r2SCAN predicts that a (100)-oriented surface of orthorhombic SnGeTe$_2$ in Fdd2 (10.8 Å thick layer) has a computed bandgap energy of 0.29 eV.